VCuCsN2 (P-4m2); HSE06 (remark: doubtful); magnetic moment per atom 0.20 μB/atom
PtVHfSe6 (P3m1); PBE; magnetic moment per atom 0.14 μB/atom
MnLaSi (P4/nmm), opposite spins on successive (110) layers; PBEsol; magnetic moment per atom 0.00 μB/atom; vs measured: MnLaSi (PbFCl type, P4/nmm): saturation moment per atom = 0.08 μB
Cr2PAs (P-6m2); PBEsol; magnetic moment per atom 1.06 μB/atom
CrZr2N (P6_3/mmc); RPBE; magnetic moment per atom 0.53 μB/atom
MnPO3 (C2/m); rSCAN; magnetic moment per atom 0.00 μB/atom
Co6MoNb (P-6m2), -3.6% uniaxial strain parallel to [11-20]; LDA (VWN); magnetic moment per atom 0.00 μB/atom
ScMnSi (P-62m), spins alternating (0001) planes; PBE; magnetic moment per atom 0.00 μB/atom